Calculations on SiH3Cl on C6H6-precovered (1.8 nm⁻²) Si-terminated tetragonal MoSi2(112) (slab cell with a surface area of 1.65 nm²) with rev-vdW-DF2 (remark: this method missed its lab check on clean surfaces; the clean surface's cell may differ in width) yield a ΔE_ads relative to the clean surface (positive = weaker adsorption) of -0.09 eV. With LDA + Kubo-Greenwood on PBEsol geometries, we obtain for Ir randomly substituted for Ni in nickel monoaluminide (NiAl) (No. 221) (Ni-site fraction 6%, overall site fraction 2.8/100, no phonons, direction-averaged) a ρ0 of 10.4 μΩ-cm and a concentration-normalised residual resistivity of the defects of 3.7 μΩ cm per % of sites. Calculations on the intermediate in the aqueous oxidation of the Si-H bond of Si-H at a corner of a ten-atom cage cut from silicon and capped with H, as on a (111) face (a cluster model of silicon) by H2O2 with NH3 (3 further explicit waters, etchant at 1 mol/L, its parts already together, multistep oxidation; at this point: adduct) with B3LYP-D4/C-PCM yield a Si–H_LG distance (LG: leaving group) of 1.499 Å, a new-bond length d(Si–O) of 1.985 Å and an angle between the newly bound group and the leaving group at the reaction center of 86 degrees. With r2SCAN, we obtain for F on O's site next to La on Hf's site in HfZrO4 (Pc) (polar orthorhombic phase, Hf and Zr in alternate (001) planes, charge -2, on the O site with 2 Zr at 2.04 to 2.16 Å and 1 Hf at 2.13 Å) (remark: such values missed their lab check, which had only other elements) a defect-induced change in the 3d binding energy of one zirconium atom 2.7 Å from the center of the defect (initial-state model, relative to the perfect crystal) of -0.13 eV, a defect-induced change in the 3d binding energy of one zirconium atom 2.8 Å from the center of the defect (initial-state model, relative to the perfect crystal) of -1.04 eV, a defect-induced change in the 3d binding energy of one zirconium atom 4.4 Å from the center of the defect (initial-state model, relative to the perfect crystal) of -0.49 eV, a defect-induced change in the 4f binding energy of one hafnium atom 5.3 Å from the center of the defect (initial-state model, relative to the perfect crystal) of -0.70 eV and a defect-induced change in the 3d binding energy of one zirconium atom 5.6 Å from the center of the defect (initial-state model, relative to the perfect crystal) of -0.61 eV. Calculations on Ca replacing Ti (Ca_Ti) in Ti2AlC (No. 194) with r2SCAN (remark: not checked against measurements) yield a defect formation energy of dissolved Ca, chemical potentials fixed by bulk Ca and bulk Ti of 3.20 eV. Calculations on O_i in low-density a-InGaZnO4 (ρ = 5.53 g/cm³) (where, in charge state 0, a peroxide bond joins an O lying 1.96 Å from Zn and 2.13 Å from In to an O lying 2.18, 2.24 and 2.33 Å from three In atoms, EF at the conduction band bottom, referenced to half the energy of O2) with HISS (remark: a learned potential made the glass; not checked against measurements, and a related check on crystals missed; a single hole may be bound too weakly; one site in one model; includes a lasting rearrangement of the glass) yield a formation energy in charge state -1 of -0.45 eV. With r2SCAN molecular dynamics, we obtain for one impact of a neutral 25 eV H atom on structurally rearranged model of a-Si3N4 with F and NH species (incident along the surface normal, aim point 0.1 Å from the topmost Si, trajectory 0.69 Å from F (0.6 Å above the top) and 0.10 Å from Si (0.8 Å below the top), T = 0 K, depth measured down from the topmost host atom (negative above)) (remark: one trajectory, not a mean; a learned potential made the glass) a kinetic energy (KE) of the bombarding particle after 0.1 fs of 25.01 eV, a kinetic energy (KE) of the bombarding particle after 1 fs of 24.97 eV, a kinetic energy (KE) of the bombarding particle after 2 fs of 24.64 eV, a kinetic energy (KE) of the bombarding particle after 2.9 fs of 23.17 eV, a kinetic energy (KE) of the bombarding particle after 3.9 fs of 19.54 eV and a kinetic energy (KE) of the bombarding particle after 4.9 fs of 18.07 eV. With transition-state theory on RPBE//r2SCAN+rVV10, we obtain for the reaction O-Co(C5H5)* + H2 → O-CoH* + CpH (co-reactant's ligand exchange; following O-H* + CoCp2 → O-Co(C5H5)* + CpH; the grafted Co is bonded to one O and one OH of the surface) on alpha-cristobalite SiO2 (101) surface, single silanol coverage 4.9 /nm² (in-plane supercell area 1.63 nm²) (remark: r2SCAN+rVV10 missed its lab check on barriers; a spin crossing wasn't calculated; its electronic state is in doubt; the products lie above the transition state; the reference surface isn't in its lowest form) a log10 of the rate in s⁻¹ per unoccupied site for gas-phase reactant at 1 Torr crossing the barrier at 100 °C of -3.4, a log10 of the rate in s⁻¹ per unoccupied site for gas-phase reactant at 1 Torr crossing the barrier at 200 °C of -2.0, a log10 of the rate in s⁻¹ per unoccupied site for gas-phase reactant at 1 Torr crossing the barrier at 300 °C of -1.1 and a log10 of the rate in s⁻¹ per unoccupied site for gas-phase reactant at 1 Torr crossing the barrier at 400 °C of -0.4. With r2SCAN, we obtain for a Zn atom (bonded to 4 O; 3.81 Å from the defect) at an O vacancy (charge +2; the missing O was bonded to 3 In and 1 Zn; nearest metals In at 2.0 Å, Zn at 2.4 Å, In at 2.5 Å, In at 2.6 Å and Zn at 3.2 Å) in amorphous In-Zn mixed oxide with a molar In-to-Zn ratio of 2:1 (remark: such values missed their lab check; a learned potential made the glass) a QCC C_Q for Zn-67 of -20.8 MHz and an asymmetry parameter η of the electric field gradient tensor of 0.58. Calculations on SiHI2 adsorbed on Si-terminated CoSi2(111) precovered with 2.7 Me-amd per nm² (1.49 nm² cell, Me-amd: N,N'-dimethylacetamidinate) with RPBE//rev-vdW-DF2 (remark: the same calculation in rev-vdW-DF2 missed its lab check on clean surfaces; the layer rearranges into a higher form than its reference, and a lower one may exist; the layer has a lower arrangement that the search missed) yield a formation energy relative to HI(g), SiH4(g) and H2(g) of -0.63 eV. With r2SCAN, we obtain for an extra Zn atom in amorphous Ru50Ti50 (relaxed from the largest voids, mean over sites) (remark: not checked against measurements; a learned potential made the glass; some hops don't start from their lowest state) a saddle-point energy of the lowest-barrier hop relative to bulk Zn of 1.23 eV. Calculations on an m-ZrO2 (111) slab in vacuum (P21/c, 6 cation layers) (clean, 1 Si-for-Zr substitution per surface cell of 49 Å², dopants in the middle layers) with LDA on r2SCAN+rVV10 geometries (remark: not checked against measurements) yield an energy of solution of silicon from α-cristobalite, releasing monoclinic ZrO2 of 2.054 eV per Si and an absolute change on doping in the vacuum-level difference between the two faces of 0.37 eV. With optB86b-vdW on r2SCAN geometries, we obtain for interstitial Zn (Zn_i) diffusion in elemental tantalum (Ta) (No. 229) (remark: the same calculation in r2SCAN missed its lab check) a height of the highest saddle point above the substitutional configuration of the diffusing atom of 3.78 eV. Calculations on an O atom (bonded to 2 Si at 1.64 to 1.65 Å with an angle of 139°; 2.3 Å from the defect's centre; 2.6 Å into the amorphous SiO2 from the interface at the Ga face (0001) of GaN) at an O vacancy (charge 0; 0.7 Å into the amorphous SiO2 from the interface at the Ga face (0001) of GaN) in a stack of SiO2 on polar GaN surfaces with HSE06 (remark: one small model of the interface) yield an IAO partial charge on O in the ground state of -0.90 e. With RPBE//rev-vdW-DF2, we obtain for the reaction Ti(N(CH3)2)2Cl2* → Ti(N(CH3)2)2Cl* + Cl* on Si-terminated C54-TiSi2(111) precovered with 13.9 H per nm² (slab cell with a surface area of 1.36 nm²) (remark: the surface itself rearranges; may include a further rebuilding of the surface; the reactant is unbound in this method, so this means little) an intrinsic activation energy of the surface step, from the adsorbed reactant of 1.36 eV. Calculations on a C atom (bonded to 3 H and B, and to Ru of the surface; one of 3 alike) of intact adsorbed BMe3 on bare (0001)-oriented ruthenium surface (θ = 0.99 nm⁻²) with PBEsol ΔSCF on r2SCAN+rVV10 geometries (remark: not checked against measurements) yield a core-level C 1s binding-energy shift (relative to C bonded to 3 H and B in gaseous BMe3, after adding the adsorbate-free surface's work function) of -1.07 eV.